DFT-r2SCAN run on Ba2 Hg3 O7 Sr2 (space group R-3m) finished: theoretical least direct gap = 2.77 eV
DFT-HSE06 run on Cu1 In1 P2 Se6 (space group P-31c) finished: theoretical least direct gap = 1.33 eV
DFT-PBE run on H3B7O9 (space group R3) finished: theoretical least direct gap = 5.77 eV
r2SCAN+U+rVV10 run on TlTiCl3 (space group C2/m) finished: theoretical least direct gap = 1.97 eV
r2SCAN+rVV10 run on Cs1 O6 Sc1 Ti2 (space group C2/m) finished: theoretical least direct gap = 3.75 eV
DFT-PBE run on Cs2 O4 Te1 (space group P-3m1) finished: theoretical least direct gap = 2.97 eV
DFT-HSE06 run on Cd3 La1 P3 (space group P6_3/mmc) finished: theoretical least direct gap = 1.53 eV
DFT-HSE06 run on Cl4 F3 K1 Mo2 (space group C2) finished: theoretical least direct gap = 3.76 eV
DFT-HSE06 run on Cl6 Cu1 K2 Mn1 (space group Pbam) finished: theoretical least direct gap = 0.37 eV
DFT-PBE run on NaBiO2 (space group C2/c), no spin finished: theoretical least direct gap = 1.22 eV
DFT-HSE06 run on K4 Nb1 O12 Sb3 (space group R-3m) finished: theoretical least direct gap = 4.18 eV
DFT-HSE06 run on Cd2 F1 H3 O3 (space group Imm2) finished: theoretical least direct gap = 3.61 eV